Computed values

Compound & Symmetry & Theory & Mean atomic volume [Å³/atom] \\
\hline
tetragonal AlIn2GaAs4 & P-42m & MS2 & 25.4 \\
Ge7C & P-43m & GFN1-xTB (tight binding) & 21.3 \\